First-principles data

r2SCAN+rVV10 gives the reaction Si2H6(g) → SiH3* + SiH3* (dissociative adsorption; SiH3 goes to the Sb atom and SiH3 to the Ga atom) at two bonded surface atoms (bare Ga and bare Sb) on clean GaSb(110) (1.58 nm² cell) a R(Si-Sb) in the transition-state geometry, new bond of 2.68 Å, a R(Si-Ga) in the transition-state geometry, new bond of 2.65 Å, a TS bond length of the Si–Si bond that is cleaved of 2.71 Å and a lower limit of the transition-state imaginary frequency of 159 1/cm.